Relaxed structures from a DFT study of interstitial Ni in GeSi3 (P-4m2)

They can include metastable forms and reference structures, such as a clean host or a free molecule. Learned potentials proposed many of the starting structures, and made any amorphous part.

A periodic cell (Ge12NiSi36), relaxed in r2SCAN with forces of up to 0.22 eV/Å left:
49
Lattice="-3.8855 -7.7711 -5.4926 3.8855 -7.7711 5.4926 -7.7711 3.8855 5.4926" pbc="T T T"
Si -5.827 -5.83 -2.737
Si -1.942 -11.643 -1.397
Si -5.831 -7.778 -1.404
Si -1.946 -7.773 -1.417
Si -5.821 -3.895 -1.402
Si -1.942 -3.884 -1.406
Ge -0.001 -11.599 0.019
Ge -7.769 -7.771 0.013
Ge -3.883 -7.78 -0.007
Ge -7.761 -3.876 0.003
Ge -3.879 -3.903 0.005
Ge -11.622 -3.834 0.034
Si 0.008 -5.77 1.321
Si 0.006 -13.548 1.416
Si -3.893 -9.715 1.395
Si 0.001 -9.639 1.429
Si -3.868 -5.851 1.395
Si -7.765 -5.822 1.397
Si -3.882 -1.963 1.397
Si -7.766 -1.938 1.403
Si 0.008 -1.906 1.413
Si -9.705 -5.825 2.747
Si -5.815 -5.829 2.736
Si -1.93 -5.824 2.744
Si -5.822 -1.942 2.745
Si -1.942 -1.942 2.749
Si -5.834 -9.705 2.753
Si -1.962 -9.727 2.755
Si 1.942 -5.815 2.76
Si -9.706 -1.936 2.754
Ni 0.003 -7.202 3.083
Si -5.817 -11.644 4.09
Si -5.836 -7.758 4.09
Si -1.986 -7.803 4.104
Si 1.99 -7.788 4.122
Si -5.81 -3.889 4.072
Si -1.941 -3.889 4.08
Si -5.811 0.007 4.08
Ge -3.907 -7.752 5.519
Ge 0.001 -7.769 5.535
Ge -3.879 -3.878 5.491
Ge -0.006 -3.88 5.491
Ge -7.763 -3.845 5.459
Ge -7.76 0.072 5.473
Si -3.877 -5.81 6.9
Si 0.003 -5.812 6.899
Si -3.897 -1.949 6.899
Si -1.933 -5.815 8.245
Si -5.811 -5.822 8.256

A periodic cell (Ge12NiSi36, charge -1, atomic moments summing to 0.3 μB), relaxed in r2SCAN with forces of up to 0.13 eV/Å left:
49
Lattice="-3.8855 -7.7711 -5.4926 3.8855 -7.7711 5.4926 -7.7711 3.8855 5.4926" pbc="T T T"
Si -5.854 -5.834 -2.771
Si -1.988 -9.738 -2.738
Si -1.995 -5.805 -2.732
Si -5.801 -3.886 -1.454
Si -1.952 -11.659 -1.415
Si -5.852 -7.773 -1.434
Si -1.94 -3.882 -1.409
Si -1.973 -7.77 -1.349
Ge -7.764 -3.888 -0.115
Ge -0.011 -11.649 -0.006
Ge -3.932 -7.778 0.013
Ge -0.009 -7.767 0.026
Ge -11.641 -3.891 0.015
Ge -3.886 -3.887 -0.005
Ge -0.004 -3.895 0.002
Si -0.027 -13.59 1.389
Si -3.913 -9.733 1.396
Si -0.003 -9.713 1.404
Si -7.77 -5.85 1.368
Si -3.898 -5.825 1.396
Si -0.003 -5.825 1.416
Si -0.03 -1.96 1.398
Si -7.778 -1.926 1.375
Si -3.904 -1.945 1.387
Ni -8.752 -3.886 2.086
Si -5.865 -9.72 2.716
Si -1.953 -9.706 2.727
Si -5.842 -5.837 2.728
Si -1.951 -5.832 2.739
Si -5.842 -1.935 2.722
Si -1.967 -1.947 2.734
Si 1.935 -9.708 2.752
Si 1.944 -5.83 2.75
Si -5.861 -11.665 4.028
Si -5.883 -3.887 4.042
Si -5.863 0.002 4.045
Si -5.856 -7.781 4.052
Si -1.948 -7.774 4.067
Si 1.956 -7.77 4.081
Si -1.976 -3.888 4.068
Ge -3.912 -7.772 5.46
Ge 0 -7.773 5.482
Ge -3.933 -3.889 5.461
Ge -0.023 -3.888 5.475
Ge -3.924 -0.006 5.456
Si -3.926 -5.828 6.859
Si -0.031 -5.826 6.876
Si -3.917 -1.952 6.858
Si -1.982 -5.837 8.197

A periodic cell (Ge12NiSi36, charge +2), relaxed in HSE06:
49
Lattice="-3.8855 -7.7711 -5.4926 3.8855 -7.7711 5.4926 -7.7711 3.8855 5.4926" pbc="T T T"
Si -1.994 -9.781 -2.791
Si -5.861 -5.824 -2.782
Si -2.001 -5.759 -2.789
Si -1.958 -11.661 -1.364
Si -5.837 -7.77 -1.449
Si -5.82 -3.89 -1.409
Si -1.96 -3.886 -1.357
Si -1.932 -7.774 -1.343
Ge -7.805 -3.888 -0.115
Ge -3.913 -7.769 -0.041
Ge 0.012 -7.771 0.017
Ge -3.907 -3.892 0.012
Si -0.045 -13.584 1.372
Si -3.897 -9.718 1.385
Si -0.014 -9.729 1.414
Si -7.766 -5.897 1.429
Si -3.887 -5.839 1.401
Si -0.007 -5.823 1.419
Si -0.042 -1.955 1.373
Si -7.773 -1.884 1.434
Si -3.902 -1.937 1.393
Ni -8.789 -3.886 2.06
Si -5.848 -9.702 2.696
Si -1.963 -9.71 2.725
Si 1.927 -9.73 2.737
Si -5.819 -5.843 2.741
Si -1.953 -5.831 2.735
Si 1.937 -5.818 2.736
Si -1.966 -1.953 2.72
Si -5.824 -1.937 2.743
Si -5.881 -11.66 4.036
Si -5.859 -7.792 4.069
Si -1.943 -7.779 4.072
Si 1.932 -7.774 4.089
Si -5.845 -3.89 4.082
Si -1.962 -3.886 4.078
Si -5.862 0.015 4.069
Ge -3.906 -7.776 5.418
Ge -3.902 0 5.41
Ge -7.777 -7.752 5.475
Ge -0.012 -7.774 5.472
Ge 3.871 -7.771 5.475
Ge -3.904 -3.889 5.463
Ge -0.031 -3.884 5.48
Ge -7.777 -0.022 5.482
Si -3.921 -5.849 6.881
Si -0.027 -5.829 6.875
Si -3.912 -1.93 6.878
Si -1.973 -5.84 8.19

A periodic cell (Ge12NiSi36, charge +1, net moment 1 μB), relaxed in HSE06:
49
Lattice="-3.8855 -7.7711 -5.4926 3.8855 -7.7711 5.4926 -7.7711 3.8855 5.4926" pbc="T T T"
Si -1.993 -9.774 -2.772
Si -5.859 -5.827 -2.775
Si -1.998 -5.769 -2.769
Si -1.957 -11.665 -1.377
Si -5.844 -7.772 -1.445
Si -5.811 -3.889 -1.424
Si -1.954 -3.881 -1.373
Si -1.948 -7.772 -1.346
Ge -7.791 -3.889 -0.107
Ge -0.008 -11.642 -0.011
Ge -3.926 -7.771 -0.02
Ge 0.006 -7.771 0.021
Ge -3.901 -3.89 0.012
Ge -0.006 -3.902 -0.006
Si -0.039 -13.586 1.372
Si -3.901 -9.72 1.382
Si -0.008 -9.724 1.405
Si -7.764 -5.889 1.402
Si -3.89 -5.836 1.394
Si -0.004 -5.824 1.409
Si -0.037 -1.955 1.373
Si -7.769 -1.89 1.405
Si -3.901 -1.939 1.387
Ni -8.781 -3.887 2.066
Si -5.853 -9.707 2.705
Si -1.96 -9.711 2.728
Si 1.931 -9.724 2.742
Si -5.826 -5.84 2.74
Si -1.952 -5.83 2.737
Si 1.938 -5.822 2.741
Si -1.966 -1.951 2.726
Si -5.83 -1.939 2.74
Si -5.875 -11.66 4.036
Si -5.856 -7.787 4.064
Si -1.947 -7.776 4.068
Si 1.93 -7.774 4.083
Si -5.849 -3.889 4.074
Si -1.963 -3.887 4.073
Si -5.859 0.009 4.064
Ge -3.908 -7.768 5.434
Ge -3.909 -0.007 5.43
Ge -0.015 -7.773 5.479
Ge 3.871 -7.771 5.482
Ge -3.907 -3.888 5.47
Ge -0.03 -3.886 5.484
Si -3.918 -5.841 6.869
Si -0.028 -5.83 6.872
Si -3.912 -1.936 6.868
Si -1.976 -5.838 8.199

A periodic cell (Ge12NiSi36), relaxed in HSE06:
49
Lattice="-3.8855 -7.7711 -5.4926 3.8855 -7.7711 5.4926 -7.7711 3.8855 5.4926" pbc="T T T"
Ge -3.862 -7.732 -5.459
Si -5.825 -5.825 -2.74
Si -1.927 -11.637 -1.399
Si -5.831 -7.774 -1.412
Si -1.942 -7.77 -1.419
Si -5.825 -3.889 -1.41
Si -1.934 -3.883 -1.405
Ge 0.008 -11.619 0.013
Ge -7.767 -7.773 0.002
Ge -3.883 -7.799 -0.015
Ge -7.762 -3.884 -0.001
Ge -3.883 -3.911 -0.01
Si 0.009 -5.794 1.329
Si 0.008 -13.56 1.412
Si -3.892 -9.738 1.385
Si 0.009 -9.673 1.41
Si -3.887 -5.861 1.373
Si -7.767 -5.829 1.392
Si -3.889 -1.982 1.394
Si -7.766 -1.944 1.396
Si 0.007 -1.917 1.411
Si -5.828 -9.712 2.747
Si -1.954 -9.726 2.736
Si -9.704 -5.821 2.746
Si -5.82 -5.834 2.734
Si -1.967 -5.805 2.728
Si -5.827 -1.946 2.745
Si -1.947 -1.939 2.742
Si -9.702 -1.934 2.752
Ni 0.012 -6.913 3.304
Si -5.824 -11.647 4.096
Si -5.828 -7.766 4.087
Si -1.986 -7.796 4.084
Si 1.992 -7.787 4.112
Si -5.82 -3.894 4.074
Si -1.95 -3.881 4.079
Si -5.816 0.005 4.081
Ge -3.893 -7.76 5.51
Ge -7.766 -3.868 5.466
Ge -3.887 -3.888 5.489
Ge -0.001 -3.904 5.478
Ge -7.759 0.053 5.484
Ge -0.003 -7.788 5.556
Si -3.877 -5.821 6.895
Si 0.001 -5.824 6.906
Si -3.883 -1.954 6.881
Si -5.812 -5.825 8.248
Si -1.939 -5.816 8.248
Si -5.794 -1.91 8.242

A periodic cell (Ge12NiSi36, charge -1, net moment 1 μB), relaxed in HSE06 with forces of up to 0.13 eV/Å left:
49
Lattice="-3.8855 -7.7711 -5.4926 3.8855 -7.7711 5.4926 -7.7711 3.8855 5.4926" pbc="T T T"
Si -1.934 -9.704 -2.724
Si -5.838 -5.838 -2.725
Si -1.919 -5.819 -2.712
Si -1.941 -11.656 -1.412
Si -5.827 -7.778 -1.397
Si -1.924 -7.767 -1.395
Si -5.855 -3.91 -1.393
Si -1.899 -3.899 -1.371
Ge 0.02 -15.471 0.043
Ge -3.867 -11.673 0.013
Ge -7.766 -7.763 0.02
Ge -3.873 -7.783 0.009
Ge -7.766 -3.866 0.04
Ge -3.883 -3.887 0.063
Ge 0.018 -3.835 0.052
Si 0.008 -9.667 1.338
Si -3.868 -9.735 1.399
Si -7.769 -5.824 1.419
Si -3.879 -5.842 1.41
Si 0.011 -5.786 1.424
Si -7.763 -1.926 1.421
Si -3.88 -1.935 1.424
Si 0.01 -1.892 1.422
Si 0.008 -13.499 1.456
Si -5.806 -9.718 2.748
Si -1.937 -9.699 2.752
Si 1.954 -9.682 2.771
Si -5.817 -5.816 2.754
Si -1.937 -5.819 2.764
Si -5.816 -1.921 2.763
Si -1.934 -1.944 2.768
Ni 0.021 -10.992 3.162
Si -5.818 -11.645 4.106
Si -5.822 -7.769 4.071
Si -1.947 -7.769 4.094
Si 1.967 -7.754 4.105
Si -5.798 -3.869 4.085
Si -1.927 -3.887 4.099
Si -5.831 0.019 4.109
Ge -3.89 -7.763 5.505
Ge 0.007 -7.776 5.498
Ge -7.762 -7.732 5.47
Ge -3.868 -3.883 5.513
Ge -7.741 -3.815 5.494
Si -3.895 -5.831 6.909
Si -0.004 -5.842 6.904
Si -3.875 -1.938 6.905
Si -1.943 -5.813 8.257
Si -5.815 -1.941 8.253

A periodic cell (Ge12NiSi36, charge +4), relaxed in HSE06 with forces of up to 0.10 eV/Å left:
49
Lattice="-3.8855 -7.7711 -5.4926 3.8855 -7.7711 5.4926 -7.7711 3.8855 5.4926" pbc="T T T"
Ni -2.828 -7.765 -3.469
Si -5.87 -5.821 -2.729
Si -1.967 -11.696 -1.378
Si -5.831 -7.776 -1.401
Si -5.834 -3.869 -1.388
Si -1.983 -3.827 -1.353
Si -1.97 -7.763 -1.332
Ge -3.913 -7.782 0.001
Ge -7.768 -3.879 0.006
Ge -3.919 -3.902 0.01
Si -3.884 -9.727 1.414
Si -0.006 -9.729 1.43
Si -0.016 -5.853 1.401
Si -7.718 -5.842 1.388
Si -3.877 -5.843 1.41
Si -0.072 -1.959 1.416
Si -7.717 -1.93 1.407
Si -3.896 -1.941 1.403
Si -0.048 -13.556 1.461
Si -5.824 -9.71 2.721
Si -1.949 -9.706 2.745
Si -9.649 -5.892 2.692
Si -5.802 -5.852 2.739
Si -1.948 -5.842 2.733
Si -1.991 -1.955 2.75
Si -5.808 -1.942 2.749
Si -9.629 -1.894 2.755
Si -5.791 -11.653 4.073
Si -5.805 -7.796 4.093
Si -1.945 -7.775 4.098
Si 1.876 -7.747 4.106
Si -5.801 -3.9 4.063
Si -1.946 -3.909 4.084
Si -5.794 0.019 4.084
Ge -7.753 -7.75 5.45
Ge -7.724 -3.918 5.444
Ge -7.735 -0.045 5.443
Ge -3.882 -7.752 5.488
Ge -0.027 -7.761 5.512
Ge -3.883 -3.896 5.476
Ge -0.022 -3.872 5.477
Ge -3.877 -0.025 5.48
Si -3.877 -5.828 6.907
Si -0.013 -5.813 6.896
Si -3.879 -1.964 6.89
Si -5.821 -5.806 8.224
Si -1.942 -5.82 8.225
Si -5.83 -1.939 8.191
Ge -3.875 -3.892 10.865

A periodic cell (Ge12NiSi36, charge -2), relaxed in HSE06 with forces of up to 0.15 eV/Å left:
49
Lattice="-3.8855 -7.7711 -5.4926 3.8855 -7.7711 5.4926 -7.7711 3.8855 5.4926" pbc="T T T"
Si -5.82 -5.846 -2.736
Si -1.945 -5.825 -2.733
Si -1.912 -11.652 -1.403
Si -5.805 -7.785 -1.406
Si -1.951 -7.781 -1.437
Si -5.844 -3.908 -1.414
Si -1.921 -3.887 -1.411
Ge -0.001 -15.482 0.042
Ge -7.749 -7.775 0.01
Ge -3.863 -7.797 0.012
Ge -7.777 -3.883 0.017
Ge -3.877 -3.904 -0.003
Ge 0.025 -11.545 0.057
Si -0.001 -5.785 1.321
Si 0.003 -13.54 1.405
Si -3.9 -9.742 1.406
Si -3.868 -5.857 1.392
Si -7.77 -5.827 1.406
Si -3.88 -1.95 1.395
Si -7.779 -1.943 1.417
Si 0.005 -1.893 1.402
Si -0.001 -9.529 1.497
Si -9.709 -5.844 2.744
Si -5.808 -5.842 2.733
Si -1.933 -5.835 2.742
Si -5.813 -1.926 2.734
Si -5.838 -9.693 2.757
Si -1.966 -9.739 2.766
Si 1.934 -5.804 2.758
Si -1.938 -1.941 2.751
Ni -0.011 -7.203 3.062
Si -5.833 -3.884 4.036
Si -5.847 -11.638 4.098
Si -5.821 -7.758 4.098
Si -1.97 -7.812 4.083
Si 1.971 -7.787 4.099
Si -1.952 -3.898 4.078
Si -5.79 0.016 4.061
Ge -7.766 -3.837 5.435
Ge -3.877 -7.755 5.526
Ge -0.003 -7.776 5.531
Ge -3.902 -3.882 5.488
Ge 0.009 -3.902 5.488
Ge -7.731 0.073 5.482
Si -3.888 -5.815 6.902
Si -0.001 -5.834 6.909
Si -3.908 -1.951 6.902
Si -1.936 -5.809 8.241
Si -5.804 -5.822 8.268

A periodic cell (Ge12NiSi36, charge +3, net moment 1 μB), relaxed in HSE06 with forces of up to 0.19 eV/Å left:
49
Lattice="-3.8855 -7.7711 -5.4926 3.8855 -7.7711 5.4926 -7.7711 3.8855 5.4926" pbc="T T T"
Ni -2.834 -7.77 -3.469
Si -5.863 -5.826 -2.737
Si -1.968 -11.693 -1.369
Si -5.828 -7.774 -1.391
Si -5.835 -3.882 -1.391
Si -1.975 -3.846 -1.359
Si -1.944 -7.764 -1.311
Ge -3.904 -7.767 0.011
Ge -7.776 -3.889 -0.007
Ge -3.911 -3.893 0.006
Si -0.052 -13.565 1.425
Si -3.885 -9.719 1.415
Si -0.014 -9.719 1.427
Si -7.727 -5.842 1.394
Si -3.878 -5.828 1.423
Si -0.008 -5.834 1.42
Si -0.054 -1.983 1.407
Si -7.732 -1.942 1.398
Si -3.889 -1.944 1.405
Si -5.824 -9.712 2.725
Si -1.952 -9.714 2.746
Si -9.649 -5.88 2.727
Si -5.81 -5.836 2.743
Si -1.942 -5.828 2.743
Si -9.646 -1.889 2.75
Si -5.812 -1.944 2.739
Si -1.972 -1.943 2.75
Si -5.804 -11.665 4.063
Si -5.806 -7.784 4.086
Si -1.95 -7.771 4.091
Si 1.867 -7.768 4.083
Si -5.797 -3.889 4.081
Si -1.945 -3.891 4.097
Si -5.802 0.003 4.08
Ge -7.746 -7.747 5.449
Ge -7.741 -0.034 5.444
Ge -3.882 -7.767 5.48
Ge -0.031 -7.771 5.496
Ge -7.713 -3.894 5.47
Ge -3.878 -3.891 5.486
Ge -0.019 -3.878 5.488
Ge -3.88 -0.012 5.479
Si -3.883 -5.832 6.897
Si -0.008 -5.825 6.894
Si -3.876 -1.95 6.893
Si -5.826 -5.828 8.21
Si -1.942 -5.837 8.213
Si -5.82 -1.941 8.203
Ge -3.902 -3.896 10.848

A periodic cell (Ge12NiSi36, charge +2), relaxed in DD-RSH-CAM:
49
Lattice="-3.8855 -7.7711 -5.4926 3.8855 -7.7711 5.4926 -7.7711 3.8855 5.4926" pbc="T T T"
Si -1.995 -9.778 -2.783
Si -5.859 -5.827 -2.784
Si -2.001 -5.762 -2.781
Si -5.834 -7.77 -1.455
Si -1.961 -11.664 -1.367
Si -5.816 -3.89 -1.423
Si -1.962 -3.883 -1.36
Si -1.941 -7.774 -1.34
Ge -7.797 -3.888 -0.121
Ge -3.919 -7.769 -0.031
Ge 0.012 -7.771 0.016
Ge -3.91 -3.892 0.014
Ge -0.005 -3.906 -0.009
Si -0.043 -13.585 1.376
Si -3.899 -9.72 1.393
Si -0.013 -9.729 1.416
Si -7.765 -5.892 1.424
Si -3.89 -5.837 1.408
Si -0.008 -5.823 1.422
Si -0.042 -1.954 1.379
Si -7.772 -1.888 1.43
Si -3.902 -1.938 1.397
Ni -8.787 -3.886 2.061
Si -5.85 -9.702 2.698
Si -1.962 -9.708 2.723
Si 1.927 -9.728 2.737
Si -5.823 -5.842 2.742
Si -1.954 -5.832 2.736
Si 1.936 -5.819 2.736
Si -1.967 -1.953 2.721
Si -5.826 -1.938 2.742
Si -5.878 -11.66 4.03
Si -5.859 -7.792 4.063
Si -1.94 -7.779 4.066
Si 1.934 -7.774 4.085
Si -5.843 -3.889 4.076
Si -1.963 -3.887 4.071
Si -5.862 0.014 4.063
Ge -3.904 -7.774 5.416
Ge -3.9 -0.002 5.409
Ge -7.777 -7.753 5.477
Ge -0.01 -7.773 5.474
Ge 3.873 -7.771 5.475
Ge -3.904 -3.889 5.464
Ge -0.035 -3.884 5.482
Si -3.921 -5.848 6.885
Si -0.027 -5.829 6.879
Si -3.912 -1.93 6.881
Si -1.973 -5.84 8.19

A periodic cell (Ge12NiSi36, charge +2, net moment 2 μB), relaxed in DD-RSH-CAM:
49
Lattice="-3.8855 -7.7711 -5.4926 3.8855 -7.7711 5.4926 -7.7711 3.8855 5.4926" pbc="T T T"
Si -5.854 -5.835 -2.777
Si -1.989 -9.812 -2.725
Si -1.989 -5.731 -2.724
Si -5.769 -3.884 -1.457
Si -1.95 -11.708 -1.352
Si -5.857 -7.776 -1.446
Si -1.935 -3.835 -1.356
Si -2.011 -7.773 -1.298
Ge -7.742 -3.889 -0.15
Ge -3.981 -7.777 0.02
Ge -0.007 -7.765 0.011
Ge -3.889 -3.886 0.005
Si -0.02 -13.596 1.398
Si -3.905 -9.735 1.399
Si -0.008 -9.715 1.407
Si -7.768 -5.934 1.358
Si -3.894 -5.825 1.404
Si -0.01 -5.823 1.415
Si -0.023 -1.956 1.402
Si -3.902 -1.938 1.389
Si -7.769 -1.844 1.358
Ni -8.772 -3.887 2.064
Si -5.856 -9.716 2.709
Si -1.956 -9.7 2.721
Si 1.934 -9.706 2.738
Si -5.844 -5.835 2.72
Si -1.953 -5.832 2.735
Si 1.934 -5.835 2.74
Si -1.966 -1.952 2.727
Si -5.844 -1.934 2.717
Si -5.862 -11.667 4.037
Si -5.869 -7.781 4.047
Si -5.874 0.004 4.049
Si -1.935 -7.771 4.067
Si 1.943 -7.772 4.089
Si -5.869 -3.884 4.056
Si -1.973 -3.889 4.067
Ge -3.912 -7.72 5.402
Ge -3.927 -0.058 5.407
Ge -7.765 -7.766 5.497
Ge -0.004 -7.771 5.479
Ge -3.921 -3.89 5.456
Ge -0.041 -3.89 5.477
Ge -7.761 -0.008 5.498
Ge -7.765 3.879 5.49
Si -3.915 -5.827 6.876
Si -0.024 -5.829 6.877
Si -3.916 -1.955 6.878
Si -1.969 -5.838 8.195

A periodic cell (Ge12NiSi36, charge +1, net moment 1 μB), relaxed in DD-RSH-CAM with forces of up to 0.10 eV/Å left:
49
Lattice="-3.8855 -7.7711 -5.4926 3.8855 -7.7711 5.4926 -7.7711 3.8855 5.4926" pbc="T T T"
Si -5.861 -5.83 -2.77
Si -1.992 -9.81 -2.738
Si -1.997 -5.722 -2.735
Si -5.857 -7.779 -1.453
Si -1.948 -11.7 -1.37
Si -5.779 -3.886 -1.448
Si -1.937 -3.838 -1.369
Si -1.993 -7.774 -1.327
Ge -7.758 -3.887 -0.12
Ge 0 -11.652 0.009
Ge -3.968 -7.776 0.011
Ge -0.008 -7.762 0.021
Ge -3.888 -3.881 0.014
Ge 0.006 -3.893 0.009
Ge -0.004 -0.006 -0.002
Si -0.031 -13.597 1.389
Si -3.904 -9.73 1.389
Si -0.011 -9.713 1.402
Si -7.756 -5.94 1.36
Si -3.89 -5.829 1.394
Si -0.004 -5.822 1.41
Si -0.026 -1.956 1.389
Si -3.902 -1.933 1.388
Si -7.761 -1.849 1.363
Ni -8.776 -3.886 2.063
Si -5.852 -9.717 2.717
Si -1.959 -9.705 2.729
Si 1.932 -9.707 2.741
Si -5.836 -5.836 2.729
Si -1.951 -5.826 2.737
Si 1.938 -5.83 2.743
Si -1.964 -1.957 2.731
Si -5.84 -1.936 2.73
Si -5.865 -11.669 4.035
Si -5.864 -7.779 4.049
Si -5.87 0.002 4.049
Si -1.943 -7.768 4.061
Si 1.94 -7.77 4.073
Si -5.867 -3.886 4.058
Si -1.969 -3.89 4.073
Ge -3.912 -7.729 5.421
Ge -3.923 -0.055 5.422
Ge -0.007 -7.771 5.476
Ge -3.922 -3.891 5.47
Ge -0.03 -3.893 5.484
Si -3.916 -5.83 6.867
Si -0.03 -5.834 6.873
Si -3.909 -1.955 6.87
Si -1.975 -5.839 8.203

A periodic cell (Ge12NiSi36), relaxed in DD-RSH-CAM:
49
Lattice="-3.8855 -7.7711 -5.4926 3.8855 -7.7711 5.4926 -7.7711 3.8855 5.4926" pbc="T T T"
Ge -3.862 -7.734 -5.46
Si -5.825 -5.826 -2.741
Si -1.928 -11.638 -1.405
Si -5.83 -7.774 -1.418
Si -1.941 -7.771 -1.423
Si -5.824 -3.888 -1.416
Si -1.934 -3.882 -1.412
Ge 0.008 -11.621 0.013
Ge -7.766 -7.772 0.002
Ge -3.883 -7.799 -0.014
Ge -7.761 -3.884 -0.001
Ge -3.882 -3.909 -0.011
Si 0.009 -5.789 1.333
Si 0.008 -13.561 1.417
Si -3.891 -9.738 1.39
Si 0.009 -9.675 1.414
Si -3.89 -5.859 1.377
Si -7.768 -5.829 1.397
Si -3.889 -1.982 1.402
Si -7.767 -1.945 1.401
Si 0.007 -1.917 1.416
Si -5.826 -9.712 2.748
Si -1.953 -9.725 2.737
Si -9.705 -5.822 2.747
Si -5.822 -5.834 2.734
Si -1.968 -5.805 2.726
Si -5.829 -1.947 2.747
Si -1.946 -1.94 2.743
Si -9.703 -1.935 2.753
Ni 0.012 -6.905 3.309
Si -5.823 -11.647 4.091
Si -5.829 -7.767 4.081
Si -1.985 -7.794 4.08
Si 1.99 -7.786 4.108
Si -5.821 -3.895 4.071
Si -1.95 -3.883 4.074
Si -5.815 0.006 4.074
Ge -3.894 -7.762 5.509
Ge -7.766 -3.866 5.469
Ge -3.886 -3.888 5.49
Ge -0.002 -3.906 5.479
Ge -7.759 0.055 5.481
Ge -0.003 -7.792 5.554
Si -3.878 -5.823 6.899
Si 0.001 -5.828 6.909
Si -3.881 -1.952 6.886
Si -5.813 -5.823 8.249
Si -1.939 -5.815 8.246
Si -5.793 -1.911 8.24

A periodic cell (Ge12NiSi36, charge -1, net moment 1 μB), relaxed in DD-RSH-CAM with forces of up to 0.20 eV/Å left:
49
Lattice="-3.8855 -7.7711 -5.4926 3.8855 -7.7711 5.4926 -7.7711 3.8855 5.4926" pbc="T T T"
Si -1.933 -9.705 -2.723
Si -5.837 -5.834 -2.723
Si -1.92 -5.817 -2.712
Si -1.942 -11.658 -1.417
Si -5.828 -7.778 -1.404
Si -1.923 -7.766 -1.401
Si -5.855 -3.906 -1.394
Si -1.899 -3.896 -1.373
Ge 0.021 -15.478 0.043
Ge -3.868 -11.672 0.014
Ge -7.767 -7.762 0.017
Ge -3.873 -7.782 0.008
Ge -7.766 -3.866 0.041
Ge -3.882 -3.892 0.063
Ge 0.019 -3.836 0.051
Si 0.008 -9.658 1.341
Si -3.872 -9.733 1.401
Si -7.768 -5.825 1.422
Si -3.881 -5.844 1.418
Si 0.011 -5.784 1.43
Si -7.763 -1.924 1.424
Si -3.88 -1.938 1.426
Si 0.01 -1.897 1.428
Si 0.008 -13.505 1.455
Si -1.94 -9.699 2.748
Si -5.808 -9.719 2.751
Si 1.958 -9.684 2.767
Si -5.819 -5.816 2.758
Si -1.938 -5.821 2.765
Si -5.815 -1.924 2.763
Si -1.935 -1.946 2.768
Ni 0.021 -10.983 3.166
Si -5.817 -11.645 4.101
Si -5.828 -7.77 4.069
Si -1.946 -7.772 4.089
Si 1.966 -7.757 4.1
Si -5.793 -3.869 4.081
Si -1.925 -3.889 4.093
Si -5.832 0.018 4.101
Ge -3.891 -7.765 5.502
Ge 0.007 -7.775 5.501
Ge -7.767 -7.73 5.476
Ge -3.864 -3.882 5.515
Ge -7.738 -3.809 5.492
Si -3.89 -5.832 6.91
Si -0.003 -5.84 6.908
Si -3.875 -1.935 6.909
Si -1.942 -5.811 8.258
Si -5.814 -1.943 8.253

A periodic cell (Ge12NiSi36, charge -1, net moment 1 μB), relaxed in DD-RSH-CAM with forces of up to 0.17 eV/Å left:
49
Lattice="-3.8855 -7.7711 -5.4926 3.8855 -7.7711 5.4926 -7.7711 3.8855 5.4926" pbc="T T T"
Si -1.933 -9.706 -2.705
Si -5.84 -5.828 -2.729
Si -1.954 -11.662 -1.414
Si -5.829 -7.766 -1.413
Si -1.912 -7.762 -1.405
Si -5.907 -3.91 -1.383
Si -1.851 -3.91 -1.342
Ge -7.763 -7.763 0.021
Ge -3.868 -7.781 -0.001
Ge -11.622 -3.825 0.042
Ge -7.795 -3.874 0.081
Ge -3.891 -3.911 0.1
Ge 0.052 -3.828 0.09
Si 0.001 -9.629 1.309
Si -3.916 -9.74 1.371
Si -3.888 -5.862 1.433
Si -7.777 -5.84 1.44
Si 0.01 -5.779 1.439
Si -7.764 -1.919 1.428
Si -3.878 -1.945 1.436
Si 0.017 -1.884 1.441
Si 0.012 -13.507 1.455
Si -1.999 -9.688 2.718
Si -5.823 -9.721 2.752
Si -5.824 -5.816 2.764
Si -1.939 -5.817 2.766
Si 1.957 -5.837 2.767
Si -9.682 -1.928 2.787
Si -5.814 -1.917 2.761
Si -1.93 -1.938 2.771
Ni 0.005 -10.999 3.161
Si -5.81 -11.646 4.098
Si -5.838 -7.772 4.065
Si -1.947 -7.775 4.081
Si 1.981 -7.761 4.094
Si -5.775 -3.863 4.06
Si -1.919 -3.886 4.08
Si -5.831 0.023 4.102
Ge -3.894 -7.769 5.496
Ge 0.019 -7.795 5.495
Ge -7.774 -7.728 5.473
Ge -3.854 -3.875 5.501
Ge 0.009 -3.918 5.507
Ge -7.716 -3.773 5.473
Si -0.006 -5.851 6.904
Si -3.862 -5.826 6.885
Si -3.886 -1.94 6.908
Si -5.771 -5.783 8.245
Si -1.934 -5.808 8.259

A periodic cell (Ge12NiSi36, charge +4), relaxed in DD-RSH-CAM with forces of up to 0.21 eV/Å left:
49
Lattice="-3.8855 -7.7711 -5.4926 3.8855 -7.7711 5.4926 -7.7711 3.8855 5.4926" pbc="T T T"
Ni -2.835 -7.747 -3.467
Si -5.863 -5.826 -2.735
Si -1.963 -11.701 -1.357
Si -5.821 -7.783 -1.405
Si -5.837 -3.87 -1.391
Si -1.995 -3.824 -1.376
Si -1.942 -7.777 -1.308
Ge -3.908 -7.766 0.013
Ge -7.775 -3.886 -0.01
Ge -3.917 -3.886 0.008
Si -0.067 -13.534 1.423
Si -3.887 -9.712 1.429
Si -0.006 -9.723 1.425
Si -7.725 -5.848 1.394
Si -3.875 -5.835 1.42
Si -0.013 -5.84 1.414
Si -0.071 -1.993 1.399
Si -7.718 -1.936 1.415
Si -3.884 -1.95 1.422
Si -5.832 -9.718 2.719
Si -1.945 -9.71 2.732
Si -9.646 -5.902 2.723
Si -5.806 -5.834 2.734
Si -1.944 -5.834 2.736
Si -5.801 -1.936 2.75
Si -1.973 -1.955 2.759
Si -9.629 -1.859 2.756
Si -5.804 -11.66 4.062
Si -5.803 -7.783 4.078
Si -1.938 -7.772 4.098
Si 1.861 -7.752 4.076
Si -5.803 -3.902 4.07
Si -1.943 -3.907 4.092
Si -5.797 0.004 4.083
Ge -7.737 -7.743 5.448
Ge -7.753 -0.058 5.418
Ge -3.879 -7.76 5.468
Ge -0.019 -7.771 5.507
Ge -7.71 -3.904 5.475
Ge -3.879 -3.892 5.472
Ge -0.021 -3.877 5.488
Ge -3.869 -0.012 5.477
Si -3.886 -5.83 6.917
Si -0.017 -5.815 6.914
Si -3.888 -1.96 6.9
Si -5.828 -5.809 8.213
Si -1.946 -5.834 8.22
Si -5.828 -1.933 8.203
Ge -3.903 -3.938 10.85
